Computed values

| formula | case | theory | result |
|---|---|---|---|
| gaseous BF2(NH3) | name: amminedifluoroboron | ωB97X-D3(BJ) | B-F distance (center to ligand) 1.374 Å; B-N distance 1.662 Å; F-B-F angle 115 degrees; F-B-N angle 105 degrees |
| intermediate in the aqueous cleavage of the B-F bond of [B(OH)2F-F]⁻ by water | 3 further explicit waters, in pure water, dissociative path; at this point: with the bond broken and nothing in its place | B3LYP-D4/C-PCM | B-F distance (bond to the leaving group) 3.442 Å |
| gaseous BF3(PMe3) | - | PBE0-D3(BJ) | B-F distance (centre to ligand) 1.376 Å; B-P distance (centre to ligand) 2.059 Å; intrinsic atomic orbital charge on the central B 0.71 e; Bader charge on the central B 2.31 e |
| the transition state of the gas-phase ligand exchange MoF6 + BH3 → MoHF5 + BH2F | singlet path | ωB97X-D3(BJ) | B-F distance (forming bond) 1.90 Å; B-F Mayer bond order (forming bond) 0.23 |
| TS for the homogeneous vapor-phase exchange of ligands that converts WF6 and BCl3 into WClF5 and BCl2F | step 1 of 2 along the singlet reaction coordinate | ωB97X-D3(BJ) | B-F distance (bond that the reaction forms) 1.92 Å; B-F Mayer bond order (bond that the reaction forms) 0.30 |
| an intermediate of the gas-phase ligand exchange NbF5 + BH3 → NbHF4 + BH2F | singlet, with both the old and the new bonds | ωB97X-D3(BJ) | B-F distance (bond that the reaction forms) 1.52 Å; B-F Mayer bond order (bond that the reaction forms) 0.64 |